First-principles data

Zn2MgLi3Sb3 (space group Imm2); r2SCAN with spin-orbit coupling; r²SCAN conduction-band-edge Rashba constant 0.05 eV Å; valence-band-edge valley splitting calculated with r²SCAN 0.000 meV
Rb2InSbO3 (space group R3m); r2SCAN with spin-orbit coupling; r²SCAN conduction-band-edge Rashba constant 0.11 eV Å; valence-band-edge valley splitting calculated with r²SCAN 0.000 meV
Cd3PI3 (space group Pm); r2SCAN with spin-orbit coupling; r²SCAN conduction-band-edge Rashba constant 0.22 eV Å; proportion of conduction band edge spin polarization along one axis, r2SCAN meta-GGA 64 %; r²SCAN-calculated overall uniaxial share of spin polarisation at the conduction band edge 64 %; valence-band-edge valley splitting calculated with r²SCAN 0.000 meV
PbSr2O3 (space group C2); r2SCAN with spin-orbit coupling; r²SCAN conduction-band-edge Rashba constant 0.32 eV Å; proportion of conduction band edge spin polarization along one axis, r2SCAN meta-GGA 97 %; r²SCAN-calculated overall uniaxial share of spin polarisation at the conduction band edge 97 %; valence-band-edge valley splitting calculated with r²SCAN 0.000 meV
In2AsSeBr (space group Pmn21); r2SCAN with spin-orbit coupling; r²SCAN conduction-band-edge Rashba constant 0.20 eV Å; proportion of conduction band edge spin polarization along one axis, r2SCAN meta-GGA 99 %; r²SCAN-calculated overall uniaxial share of spin polarisation at the conduction band edge 99 %; valence-band-edge valley splitting calculated with r²SCAN 0.000 meV
thallium antimony sulfide (space group R3); r2SCAN with spin-orbit coupling; r²SCAN conduction-band-edge Rashba constant 0.43 eV Å; proportion of conduction band edge spin polarization along one axis, r2SCAN meta-GGA 49 %; r²SCAN-calculated overall uniaxial share of spin polarisation at the conduction band edge 49 %; valence-band-edge valley splitting calculated with r²SCAN 0.000 meV
GaAg2Se2I (space group Cc); r2SCAN with spin-orbit coupling; r²SCAN conduction-band-edge Rashba constant 0.15 eV Å; proportion of conduction band edge spin polarization along one axis, r2SCAN meta-GGA 51 %; r²SCAN-calculated overall uniaxial share of spin polarisation at the conduction band edge 51 %; valence-band-edge valley splitting calculated with r²SCAN 0.000 meV
SrZnSnSe4 (space group I222); r2SCAN with spin-orbit coupling; r²SCAN conduction-band-edge Rashba constant 0.06 eV Å; proportion of conduction band edge spin polarization along one axis, r2SCAN meta-GGA 62 %; r²SCAN-calculated overall uniaxial share of spin polarisation at the conduction band edge 62 %; valence-band-edge valley splitting calculated with r²SCAN 0.000 meV
LaNaGeSe4 (space group Ama2); r2SCAN with spin-orbit coupling; r²SCAN conduction-band-edge Rashba constant 0.03 eV Å; valence-band-edge valley splitting calculated with r²SCAN 0.000 meV
Ag2BaGeSe4 (space group I222); r2SCAN with spin-orbit coupling; r²SCAN conduction-band-edge Rashba constant 0.06 eV Å; proportion of conduction band edge spin polarization along one axis, r2SCAN meta-GGA 41 %; r²SCAN-calculated overall uniaxial share of spin polarisation at the conduction band edge 41 %; valence-band-edge valley splitting calculated with r²SCAN 0.000 meV
rhombohedral cesium germanium bromide; r2SCAN with spin-orbit coupling; r²SCAN conduction-band-edge Rashba constant 0.09 eV Å; r2SCAN-calculated Rashba SOC parameter α of the VB edge 0.40 eV Å; valence-band-edge valley splitting calculated with r²SCAN 0.000 meV
Al3Zn2Sb3Se2 (space group Imm2); r2SCAN with spin-orbit coupling; r²SCAN conduction-band-edge Rashba constant 0.20 eV Å; proportion of conduction band edge spin polarization along one axis, r2SCAN meta-GGA 54 %; r²SCAN-calculated overall uniaxial share of spin polarisation at the conduction band edge 54 %; valence-band-edge valley splitting calculated with r²SCAN 0.000 meV
AlGa2InSb4 (space group Pmn21); r2SCAN with spin-orbit coupling; r²SCAN conduction-band-edge Rashba constant 0.53 eV Å; proportion of conduction band edge spin polarization along one axis, r2SCAN meta-GGA 60 %; r²SCAN-calculated overall uniaxial share of spin polarisation at the conduction band edge 60 %; valence-band-edge valley splitting calculated with r²SCAN 0.000 meV